Simulation summary

compound & case & functional & quadrupole coupling eQVzz/h of ⁶⁹Ga [MHz] & net spin on the atom (in its Voronoi cell) [electrons] \\
\hline
gallium mononitride & Ir interstitial, charge 0, spin 1/2, about Cs symmetry, nucleus: Ga with 4 N at 1.95 to 1.99 Å and 1 Ir at 2.58 Å, 2.58 Å from the atom with the most spin, mean of 2 alike & DD-PBE0 on HSE06 geometries & 12.2 & -0.001 \\